Calculated properties

Task: estimate the RPBE on rescaled r²SCAN geometries result for a suspended 0.63 nm diameter [10-10]-oriented nanowire of MoP (space group P-6m2, hexagonal) (12-atom Mo6P6 repeat unit) (remark: not checked against measurements; partly reconstructed from the ideal cut).
Answer: excess energy over the bulk crystal (0 K) 1.077 eV/atom and excess energy per nominal surface area (0 K) 1.85 J/m²

Task: estimate the HSE06 on r²SCAN geometries result for R3m-phase InGaZnO4 doped on the Zn site at Ti/(Ti + Zn) = 11.1 at.% (1.4×10²¹ Ti atoms/cm³) (layered Ga/Zn ordering, periodically repeated neutral impurities, r2SCAN lattice of the pure host crystal, spin-orbit coupling not included) (remark: this method missed its lab check).
Answer: optical effective mass along c (undoped host with as many electrons in rigid bands) 0.534 m_e and optical effective mass perpendicular to c (undoped host with as many electrons in rigid bands) 0.424 m_e

Q: What does RPBE ΔSCF on r²SCAN+rVV10 geometries give for a surface Al atom (bonded to 6 Ru and Al, and to O of the adsorbate; 0.1 Å above the adsorbate-free surface's top heavy atom) beside intact adsorbed Ti(OMe)4 on pristine RuAl(110) (at a coverage of 1.00/nm²) (remark: its lab check passed, but had no case like this; its calibration, in a metal, may not carry over)?
A: The core-level Al 2p3/2 binding energy (from the Fermi level, calibrated to one measured line) is 72.26 eV.

Task: estimate the rev-vdW-DF2 result for W-for-Hf substitution in a freestanding 1T-phase HfS2 monolayer (remark: such values missed their lab check).
Answer: transition level above valence band (0/-1) 0.91 eV, transition level below conduction band (0/-1) 0.32 eV and transition level relative to the vacuum level (0/-1) -5.61 eV

Q: What does LAK on r²SCAN geometries give for an In atom (with a share of the trapped electrons; neighbours O at 2.26, 2.41, 2.52 and 2.54 Å; nearest metal In at 3.18 Å; 2.66 Å from the defect) at interstitial H (charge -1; as a hydroxyl; nearest metals Zn at 2.6 Å, In at 2.7 Å, In at 2.7 Å, In at 2.7 Å and In at 2.9 Å) in amorphous InGaZnO4 (cooled at 270 K/ps) (remark: such values missed their lab check, which had only other elements; a learned potential made the glass; it may ionize in a larger cell; metals trap two of the electrons, and in HSE06 such forms are almost never as stable as charge +1)?
A: The quadrupole coupling C_Q of ¹¹⁵In is -203 MHz and the field-gradient asymmetry η is 0.38.

Task: estimate the transition-state theory on r²SCAN+rVV10 result for the reaction Mo(MeCp)(CO)2(NO) → O* + C8H7MoNO2* (Mo(MeCp)(CO)2(NO) = dicarbonyl(methylcyclopentadienyl)(nitrosyl)molybdenum) at a full inhibitor layer of bis(dimethylamino)dimethylsilane (bound by SiMe2(NMe2)2 → SiC6H17N2* + ½ H2; 2.0 per nm²) on bare (110) face of molybdenum (1.54 nm² supercell, gas pressure 10 Pa) (remark: not checked against measurements; from a constrained structure, not a true saddle; the inhibitors move aside, over an unknown barrier; the top may be a constrained point on the way into the layer; with estimated vibrations).
Answer: Arrhenius activation energy of the reaction from the adsorbed state (250 °C) 0.47 eV, log10 of the prefactor of the reaction from the adsorbed state in s⁻¹ (250 °C) 12.1, log10 of the rate constant of the reaction from the adsorbed state in s⁻¹ (250 °C) 7.5 and log10 of the reaction probability per collision (250 °C) -4.7

Task: estimate the r2SCAN result for interstitial F at the C core of the basal 90° Shockley partial in SiC (space group P63mc) (4H polytype, Burgers vector 1/3⟨1-100⟩, line along ⟨11-20⟩, glide plane (0001), core structure: glide set, with the single-period reconstruction, one defect per 12.3 Å of line).
Answer: distance from F to its nearest atom (in the bulk, charge -1) 1.86 Å and Löwdin charge of F (in the bulk, charge -1) -0.44 e

Task: estimate the r2SCAN result for interstitial H in a stack of orthorhombic Hf0.5Zr0.5O2 between W(001) electrodes with 6.0 more O per nm² (within the electrode, d = 3.1 Å from interface 2, 7.5×10¹³ cm^-2) (remark: one site in one model).
Answer: length of the H atom's shortest bond, to W 1.84 Å and Bader charge of the H atom -0.57 e